First-principles data

formula & symmetry & system & method & result & lab value \\
\hline
Ti$_{2}$TaCo$_{3}$Ge$_{3}$ & Amm2 & - & PET-OMat-S (machine-learned potential) & volume 13.9 Å³/atom & - \\
LiZr$_{2}$NiIn & Cmmm & (001)-plane biaxial strain: -1% & DFT-PBE & lattice constant a 10.03 Å; lattice constant b 10.32 Å; lattice constant c 3.543 Å; density 6.573 g/cm³; mean distance to the nearest neighbour 2.635 Å; shortest distance from Zr to its first shell of neighbours 2.562 Å & - \\
rock-salt LaP & Fm-3m & - & DFT-PBEsol & formation energy -1.57 eV/atom & formation enthalpy = -72.2 kcal/mol (NaCl type) \\
Ca$_{2}$Mg$_{2}$Fe$_{6}$O$_{13}$ & Pm & - & PBE+U & largest spin moment on one atom 4.260 μB & - \\
ordered Ga$_{0.5}$In$_{0.5}$P & Ima2 & - & PET-MAD-S 1.6 (machine-learned potential) & volume 22.9 Å³/atom & - \\
HfWC$_{2}$ & R$\bar{3}$m & -2% [1$\bar{1}$00] uniaxial strain & DFT-PBE & density of states within about 0.2 eV of the Fermi level 0.275 states/eV per atom; mean Fermi velocity 6.148 10⁵ m/s; energy relative to the unstrained cell 7.032 meV/atom; uniaxial stress, positive in tension -9.872 GPa & - \\
ordered Si$_{0.125}$Ge$_{0.875}$ & Pmm2 & - & DFT-r2SCAN & volume 22.5 Å³/atom & - \\
TaNbO$_{5}$ & I4mm & - & PET-MAD-S 1.6+D3(BJ) (machine-learned potential) & volume 18.7 Å³/atom & - \\
GaAlNP & Cm & (010) plane strained biaxially by -3%, remaining dimensions unchanged & HSE06@PBE & calculated smallest direct gap 1.220 eV & - \\
HfPtSe4 & P2/m & -1.6% biaxial strain in the (100) plane & DFT-PBEsol & calculated band gap 0.00 eV & - \\
KNbS$_{3}$ & R3m & +1.5% [0001] uniaxial strain & HSE06@PBE & calculated band gap 1.49 eV & - \\
TiZr2VN4 & P4mm & - & MACE-MPA-0 (machine-learned potential) & elastic constant C44 84.16 GPa & - \\